First-principles data

| Compound | Case | Theory | Remark | Nuclear quadrupole coupling constant (NQCC) of gallium-69 [MHz] | Site spin magnetisation (Voronoi-cell integration) [electrons] |
|---|---|---|---|---|---|
| wurtzite gallium mononitride | substitutional Mn impurity at the Ga site neighboring a vacancy on the Ga sublattice, charge -2, spin 3/2, about Cs symmetry, nucleus: Ga with 4 N at 1.85 to 1.98 Å, 3.17 Å from the atom with the most spin, mean of 2 alike | PBEsol on HSE06 geometries | may be spin-contaminated | -30.4 | 0.012 |
| monoclinic gallium sesquioxide | substitutional Li impurity at the Ga site neighboring the H interstitial, charge +1, spin 1, on the Ga site with 4 O at a mean 1.84 Å, about Cs symmetry, nucleus: Ga with 4 O at 1.82 to 1.85 Å, 3.25 Å from the atom with the most spin | PBEsol on HSE06 geometries | - | -18.1 | -0.002 |